crystal & symmetry & system & theory & remark & result \\
\hline
zinc-blende ZnSe & No. 216 & Cl$_{Se}$-In$_{Zn}$ associate, lowest-energy structure taken separately for each charge & DD-r²SCAN & not checked against measurements & lowest principal elastic dipole moment at charge 0 (positive sign: defect expands the lattice) -1.0 eV; P$_2$ (q = 0), elastic dipole tensor eigenvalue with P$_1$ ≤ P$_2$ ≤ P$_3$ (positive for expansion) 6.7 eV; maximum eigenvalue of the elastic dipole tensor P$_{ij}$ for q = 0 (positive = expansive) 8.6 eV \\
Ti(NMe2)4 adsorbed on Si(110), with one H on each top Si atom & - & not dissociated, surface concentration 0.80E14 cm-2 & RPBE-D3//r²SCAN+rVV10 & not checked against measurements & ΔE$_{ads}$ (negative means binding) -0.54 eV \\
bare β-Ga2O3(010) & - & ligand transfer O* + TiF4 → O-TiF3* + F*, which hands F to a top Ga atom (originally bonded to 3 O), 1.37 nm² cell & RPBE//r²SCAN+rVV10 & not checked against measurements; the surface is metastable, as it has a lower form & ΔE$_{ads}$ before reaction (negative if bound) -1.31 eV; energy of reaction, separated reactants to product -1.49 eV \\
amorphous Ga-Zn-O with Ga:Zn = 1:2 & - & O atom (bonded to 2 Ga and 2 Zn; 3.90 Å from the defect) at an O vacancy holding one H (charge +1; as H on metal; the missing O was bonded to 1 Ga and 2 Zn; nearest metals Ga at 1.8 Å, Zn at 1.9 Å, Zn at 2.6 Å, Zn at 3.4 Å and Ga at 3.4 Å) & HSE06 on r²SCAN geometries & such values missed their lab check; a learned potential made the glass & ¹⁷O QCC (C_Q) -4.18 MHz \\
oxygen vacancy in amorphous In–Ga–Zn–O (In:Ga:Zn = 1:3:2) & - & averaged across sites & DD-PBE0 + transition-state theory with r²SCAN prefactors & a learned potential made the glass; not checked against measurements; in r2SCAN it would probably ionise first at some sites; a larger cell would probably lower r2SCAN's barrier at some sites & log10 of the vacancy hop rate (s⁻¹), lowest-barrier hop, charge state 0, 100 °C -5.7; log10 of the vacancy hop rate (s⁻¹), lowest-barrier hop, charge state 0, 250 °C -0.2; log10 of the vacancy hop rate (s⁻¹), lowest-barrier hop, charge state 0, 400 °C 2.9 \\
reaction TiBr4* → TiBr3* + Br* on Al-terminated γ-TiAl(110) precovered with 17.5 Al per nm² & - & A = 1.37 nm² & rev-vdW-DF2 & - & d$_{TS}$(Ti-Br), breaking bond 3.30 Å; TS imaginary mode frequency with a frozen slab (absolute value) 37 cm-1; net charge on the adsorbate at the saddle point (Bader partitioning) -1.76 e; zero-point vibrational energy correction to the forward reaction barrier -0.01 eV \\
the reaction RhCl(CO)2* → RhCl(CO)* + CO* on Al/Rh-terminated RhAl(110) precovered with 4.0 C2H5 per nm² & - & 1.01 nm² cell & harmonic transition-state theory on rev-vdW-DF2 & this method missed its lab check on clean surfaces' barriers; may be too fast, as any rise to the separated fragments isn't counted & log10 of the rate constant of the forward reaction in s⁻¹ at 200 °C 10.1; log10 of the rate constant of the forward reaction in s⁻¹ at 300 °C 10.5; log10 of the rate constant of the forward reaction in s⁻¹ at 400 °C 10.8; common logarithm of the reaction probability per surface collision from the gas phase at 300 °C, layer blocking not included 0.0 \\
the reaction Al(hfac)Cl2* → Al(hfac)Cl* + Cl* on Al/Cu-terminated η2-CuAl(001) (axes b < c < a) & - & hfac: hexafluoroacetylacetonate & optB88-vdW//rev-vdW-DF2 & the same calculation in rev-vdW-DF2 missed its lab check & forward activation barrier from the adsorbed reactant 0.03 eV; transition-state energy referenced to the vapour-phase reactant -3.39 eV \\
IrF$_6$* dissociation to IrF$_5$* and F* on the Al/Ir-terminated IrAl(110) surface at a preadsorbed Al coverage of 3.9 nm⁻² & - & A = 1.02 nm² & optB88-vdW//rev-vdW-DF2 & the same calculation in rev-vdW-DF2 missed its lab check on clean surfaces' barriers; an adsorbed state may be short-lived; it may split as it lands; only an estimate, as no saddle converged; the top lies below the separated reactants or products & forward activation barrier from the adsorbed reactant -0.10 eV \\
W diffusion along the Σ17 (530)[001] symmetric tilt grain boundary in bcc Mo & - & - & PBEsol & the same calculation in r2SCAN missed its lab check & energy difference between substitutional W and the most stable state of W there 0.00 eV; energy difference between the substitutional W–vacancy pair on Mo sites and the most stable state of W there 1.44 eV; energy of interstitial or interstitialcy W above the most favourable W configuration there 1.56 eV \\
amorphous In-Zn-O with In:Zn = 2:1 & - & In atom (neighbours O at 2.01, 2.04, 2.08, 2.22 and 2.34 Å; nearest metal In at 3.23 Å; 3.64 Å from the defect) at an O vacancy (charge +2; the missing O was bonded to 4 In and 1 Zn; nearest metals Zn at 2.3 Å, In at 2.4 Å, In at 2.4 Å, In at 2.5 Å and In at 2.8 Å) & r²SCAN ΔSCF & not checked against measurements; a learned potential made the glass; includes a lasting rearrangement of the glass; without the cell's charged background, about 0.2 eV higher per unit of positive charge & ΔE$_B$(In 3d) with respect to the pristine-film In average -0.13 eV \\
α-quartz SiO$_2$(0001) with a geminal silanol density of 9.7 nm⁻² & - & surface O atom (bonded to H and Si, and to Al of the adsorbate; donating an H bond to O; level with the adsorbate-free surface's top heavy atom) beside the adsorbed product of the step O-H* + AlMe3 → O-AlMe2* + CH4, at a coverage of 0.70/nm² & r²SCAN ΔSCF on r²SCAN+rVV10 geometries & its lab check passed, but had no case like this; the product may have lower forms & binding energy E$_b$ of the oxygen 1s level with respect to the vacuum level of the surface without adsorbates (calibrated to one measured line) 539.33 eV; ΔE$_B$(O 1s) relative to the substrate line 1.33 eV; initial-state O 1s chemical shift referenced to the substrate signal 1.04 eV; final-state contribution to the O 1s core-level shift relative to the substrate peak 0.29 eV \\